When the Ni_Ga defect in Ga₇AlAs₈ [F4̄3m] (an ordered alloy, on the 4a site with 4 As neighbours at a mean 2.46 Å) is calculated with r2SCAN with HSE06 band edges (remark: this method missed its lab check on levels), the zero-phonon line for electron capture in charge state 0 is 0.98 eV.